monoclinic O2Zr (space group P2_1/c), tantalum at the zirconium position paired with an oxygen vacancy, charge 0, spin 1/2, on the O site with 4 Zr at a mean 2.21 Å, about C1 symmetry, nucleus: Zr with 7 O at 2.05 to 2.27 Å, 3.42 Å from the atom with the most spin by DD-PBE0 on HSE06 geometries (remark: not checked against measurements) → C_Q(⁹¹Zr) -23.9 MHz
HfO4Zr (space group Pc), silver at the hafnium position, polar orthorhombic phase, Hf and Zr in alternate (001) planes, charge 0, spin 1/2, about C1 symmetry, nucleus: Zr with 7 O at 2.09 to 2.26 Å, 2.09 Å from the atom with the most spin by PBEsol on HSE06 geometries (remark: not checked against measurements) → C_Q(⁹¹Zr) -33.8 MHz
zircon-type O4SiZr, aluminum at the silicon position paired with aluminum at the silicon position, charge -1, spin 1/2, about Cs symmetry, nucleus: Zr with 8 O at 2.08 to 2.32 Å, 2.22 Å from the atom with the most spin by DD-PBE0 on HSE06 geometries (remark: this charge is never the stable one) → C_Q(⁹¹Zr) 12.6 MHz, integrated spin magnetization in the atom's Voronoi volume -0.011 electrons